Calculated properties

Task: estimate the r²SCAN shifted to the HSE06 gap result for LiCa2TcN4 (space group #31).
Answer: E_onset (direct absorption, α = 1/μm) 3.40 eV, calculated excess of the optical onset over the energy gap 0.17 eV, E_onset (direct absorption, α = 10/μm) 3.43 eV, direct absorption coefficient at 589 nm 0.00 per μm and theoretical maximum power conversion efficiency of a 0.5 μm thick solar cell from direct absorption 1.6 %

Q: What does r2SCAN give for Pd3Sn2As (space group Cmc21)?
A: The distance between the nearest palladium and arsenic atoms is 2.48 Å and the distance between the nearest palladium and tin atoms is 2.64 Å.

Q: What does r2SCAN give for NbPd2 (space group #71)?
A: The average volume of niobium atoms by Bader partitioning is 13.5 Å3 and the average volume of palladium atoms by Bader partitioning is 16.6 Å3.

Q: What does r2SCAN give for NbWIr6 (space group #187)?
A: The 4d-projected electron count per Nb site in the occupied bands is 4.2, the normalized first moment of the occupied Nb 4d projected density of states about EF is -3.76 eV, the 5d-projected electron count per W site in the occupied bands is 4.8, the normalized first moment of the occupied W 5d projected density of states about EF is -3.91 eV, the 5d-projected electron count per Ir site in the occupied bands is 7.8 and the normalized first moment of the occupied Ir 5d projected density of states about EF is -3.96 eV.

Task: estimate the HSE06 result for BaV2O6 (space group P-31m).
Answer: calculated Eg (direct) 3.12 eV and calculated band gap with SOC 2.84 eV

Q: What does r²SCAN+U give for Li2FeIn(P2O7)2 (space group #1)?
A: The mean atomic volume is 12.2 A^3/atom.

Q: What does r²SCAN+U give for BiCoO3 (space group Pnma)?
A: The maximum local spin magnetic moment μ_spin within a sphere is 2.90 μ_B, the splitting between spin-up and spin-down bands averaged over the top 1 eV of filled states is 0.038 eV and the splitting between spin-up and spin-down bands averaged over the bottom 1 eV of empty states is 0.014 eV.
Experimentally, BiCoO3 (tetragonal perovskite, P4mm) has an ordered moment of 3.24 μB (for Co, 5 K, neutron powder diffraction).

Task: estimate the r2SCAN result for YCo3Ge2 (space group #191).
Answer: 4p-projected electron count per Ge site in the occupied bands 3.0 and normalized first moment of the occupied Ge 4p projected density of states about EF -4.00 eV

Task: estimate the r2SCAN result for Zr2Ni2Rh (space group P4/mbm).
Answer: Ni quadrupolar coupling magnitude 31.6 MHz, max. NQR freq. (Ni) 16.1 MHz, Vzz at the Rh nucleus 7.71 ×10²¹ V/m² and ηQ(Rh) 0.00

Task: estimate the r2SCAN result for WNi4Rh (space group #12).
Answer: average volume of tungsten atoms by Bader partitioning 13.6 Å3, average volume of nickel atoms by Bader partitioning 10.8 Å3 and average volume of rhodium atoms by Bader partitioning 14.4 Å3

Task: estimate the r²SCAN+rVV10 shifted to the HSE06 gap result for As2S3O12 (space group #14).
Answer: n (E ∥ b, λ = 589 nm) 1.72, refractive index at 589 nm at 25° to the c axis 1.73 and refractive index at 589 nm for light polarized at 25° to a 1.74

Task: estimate the r²SCAN+U result for MnV3O8 (space group C2).
Answer: electron DOS mass mde 9.8 m_e, 300 K effective density of conduction-band states NC 7.8e+20 cm^-3, energy offset of the next same-spin conduction band 0.16 eV, mh* 5.1 m_e, effective hole mass for density of states calculations 5.6 m_e and valence band effective density of states Nv at 300 K 3.3e+20 cm^-3

Q: What does r²SCAN+U+rVV10 shifted to the HSE06 gap give for CaMnSnBr6 (space group #163)?
A: The E_onset (direct absorption, α = 1/μm) is 3.59 eV, the calculated excess of the optical onset over the energy gap is 0.05 eV, the E_onset (direct absorption, α = 10/μm) is 3.82 eV, the direct absorption coefficient at 589 nm is 0.00 per μm and the theoretical maximum power conversion efficiency of a 0.5 μm thick solar cell from direct absorption is 0.9 %.

Task: estimate the r2SCAN result for Ca6Cu2Sn7 (space group #12) (remark: metallic, and in good metals electrons carry most of the heat).
Answer: K/μ 1.59, compressional wave velocity 4.23 km s⁻¹, S-wave velocity VS 2.47 km s⁻¹, average speed of sound 2.74 km s⁻¹, characteristic Debye temperature Θ 273 K and amorphous limit of the lattice thermal conductivity 0.57 W/(m K)

Task: estimate the r2SCAN result for YCoNiSi2 (space group #119).
Answer: interband ε2 at 3 eV 11 and interband ε2 at 5 eV 7.9

Task: estimate the r2SCAN result for Ir4ZnAl3 (space group #47).
Answer: average volume of iridium atoms by Bader partitioning 21.4 Å3, average volume of zinc atoms by Bader partitioning 9.4 Å3 and average volume of aluminum atoms by Bader partitioning 4.2 Å3